First-principles data

Task: estimate the r²SCAN+rVV10 result for non-polar orthorhombic (Pbcn) HfO2 with Ti on 37.5% of the cation sites (stress-free, one quasi-random Hf20Ti12O64 cell).
Answer: average QTAIM atomic charge of Ti 2.37 e, average QTAIM atomic charge of Hf 2.73 e and average QTAIM atomic charge of O -1.30 e

Task: estimate the PBEsol result for a 6-atom Ru cluster on the bare α-Al$_{2}$O$_{3}$(0001) surface (lowest form found, unreacted with the surface) (remark: the same calculation in r2SCAN+rVV10 missed its lab check; the flat form isn't level).
Answer: cluster binding energy per atom vs. separated adatoms on the surface (positive = bound) 2.89 eV, single-atom removal energy, referenced to an isolated adatom on the surface 3.43 eV, energy per atom relative to the bulk metal 2.67 eV, binding energy per atom relative to free atoms (positive = bound) 5.09 eV, reaction energy for dissociation into adsorbed fragments of 4 and 2 atoms 3.95 eV and reaction energy for dissociation into adsorbed fragments of 3 and 3 atoms 4.99 eV

Task: estimate the r²SCAN+rVV10 result for Sn-substituted Pca2₁ ZrO$_{2}$, 25% of cation sites (stress-free, one quasi-random Zr24Sn8O64 cell, uniform polarization reversal through the tetragonal structure) (remark: this method missed its lab check; real films switch at far lower fields).
Answer: theoretical intrinsic coercivity from the steepest slope of the polarization-reversal path, forward 14.6 MV/cm and backward intrinsic coercive field (maximum-slope estimate from the switching path) 8.2 MV/cm

Q: What does r2SCAN give for an O atom (bonded to 3 In and 1 Ga; 2.51 Å from the defect) at interstitial H (charge -1; as H on metal; nearest metals Ga at 1.6 Å, Ga at 2.1 Å, Ga at 3.1 Å, In at 3.2 Å and In at 3.2 Å) in amorphous oxide with a metal composition of In:Ga:Zn = 3:1:1 (remark: not checked against measurements; a learned potential made the glass; usually not the lowest form at this charge; without the cell's charged background, about 0.2 eV higher per unit of positive charge; with the core hole its sign may differ)?
A: The ΔE$_{B}$(O 1s, initial state) with respect to the pristine-film O average is 0.04 eV and the initial-state O 1s core-level shift (CLS) from the same atom's binding energy in the pristine structure is -0.35 eV.

Q: What does r2SCAN give for the $\mathrm{Pb_{Hf}}$ defect in monoclinic hafnium oxide [P2$_{1}$/c, monoclinic] (charge -2, atom: O with 2 Hf at 1.95 to 2.05 Å and 1 Pb at 2.27 Å, 2.3 Å from the defect)?
A: The ground-state partial charge on oxygen from Bader analysis is -1.26 e and the Δq$_{Bader}$(O) relative to the pristine bulk is 0.03 e.

Task: estimate the B2GP-PLYP-D3(BJ)//ωB97X-D3(BJ) result for the gas-phase dissociative ionization e⁻ + TeHEt → TeH + C2H5⁺ + 2 e⁻ (remark: not checked against measurements).
Answer: thermodynamic threshold energy at 0 K 10.17 eV

Q: What does PBEsol give for the tetragonal P42/nmc phase of ZrO$_{2}$ with La (6.25% of cation sites) and Ce (3.12% of cation sites), charge-balanced by vacancies on 1.56% of the O sublattice (stress-free, one quasi-random Zr29La2CeO63 cell) (remark: not checked against measurements)?
A: The calculated energy band gap (counting any defect levels) is 2.21 eV.

Q: What does optB88-vdW//rev-vdW-DF2 give for CCHCCHCO adsorbed on Co(0001) (remark: the same calculation in rev-vdW-DF2 missed its lab check)?
A: The formation energy relative to CH$_{4}$(g), H$_{2}$O(g) and H$_{2}$(g) is 6.29 eV.